Calculated properties

O at an interstitial site near the interface between HfO2/SiO2 and strained Si0.75Ge0.25(001) (in-plane lattice parameter of Si), 6.6 Å into the Si0.75Ge0.25 from interface 4, the lower (001) face of Si0.75Ge0.25 against SiO2, bonded to 2 Si at charge 0, Fermi level at the VBM of Si0.75Ge0.25, against O2 molecules; HISS (remark: one site in one model; not converged with the cell's size; not checked against measurements); formation energy, charge state 0: -3.07 eV
conversion of adsorbed CH3CH2OH to adsorbed CH3CH2O plus adsorbed hydrogen on Ir(111) covered beforehand by 1.9 hfac per nm², 1.61 nm² cell, hfac: hexafluoroacetylacetonate; rev-vdW-DF2 (remark: this method missed its lab check on clean surfaces' barriers); forward activation barrier from the adsorbed reactant: 1.04 eV; E_a of the reverse step, with the products adsorbed apart as the reference: 0.51 eV
baddeleyite-type HfO2, interstitial H atom neighboring Hf-site Ta, net spin 1 μB at charge -1 and 2 μB at charge -2, in a metastable form at charge -1; DD-r2SCAN (remark: the pair isn't bound at some charges; the host also self-traps holes; such values missed their lab check); free-to-bound emission linewidth at 0 K (hole capture in charge state -2): 0.53 eV
wurtzite AlN, Al-site Sc neighboring Al-site Mg, charge 0, spin 1/2, about Cs symmetry, nucleus: Sc with 4 N at 2.04 to 2.05 Å, part of the defect, 4.98 Å from the atom with the most spin; DD-PBE0 on HSE06 geometries (remark: transition-metal guests' couplings missed their lab check); isotropic ⁴⁵Sc hyperfine coupling constant A_iso: 12.1 MHz; axial ⁴⁵Sc HFC parameter b (A_∥ = A_iso + 2b): 2.44 MHz
α-Al2O3 (#167), Al-site Zn neighboring Al-site C, charge +2, spin 1, about C1 symmetry, nucleus: O with 4 Al at 1.88 to 2.05 Å, 4.48 Å from the atom with the most spin; DD-PBE0 on HSE06 geometries; ¹⁷O hyperfine coupling (A_xx + A_yy + A_zz)/3: -14.2 MHz; ¹⁷O anisotropic hfi parameter (A∥ − a)/2: -13.4 MHz; Voronoi spin population of the atom: 0.152 electrons
reaction Mo(PhEt)2* → Mo(PhEt)* + PhEt* on Mo(110) precovered with 9.1 NH per nm², 1.75 nm² cell, PhEt: ethylbenzene; optB88-vdW//rev-vdW-DF2 (remark: the same calculation in rev-vdW-DF2 missed its lab check on clean surfaces' barriers; the program warned about an electronic state; the layer has a lower arrangement that the search missed; the path may rise further; only an estimate, as no saddle converged); forward activation barrier from the adsorbed reactant: 1.82 eV
clean (100)-oriented TiN surface, B atom (in BCl2; bonded to 2 Cl, and to N and Ti of the surface) of the adsorbed product of the step BCl3 → BCl2* + Cl*, coverage 0.86 per nm²; PBEsol ΔSCF on r2SCAN+rVV10 geometries (remark: not checked against measurements; the product may have lower forms); shift in B 1s core ionisation energy (binding energy plus adsorbate-free surface work function) relative to boron attached to 3 Cl in BCl3 gas: -6.38 eV
C_S in free-standing monolayer 2H-MoS2 under 2% biaxial compressive strain; r2SCAN+rVV10 (remark: a lower bound, as the guest's own compounds aren't counted; not checked against measurements); formation energy in the neutral charge state in the Mo-rich limit, with C referenced to graphite: 2.51 eV; formation energy in the neutral charge state in the S-rich limit, with C referenced to graphite: 3.88 eV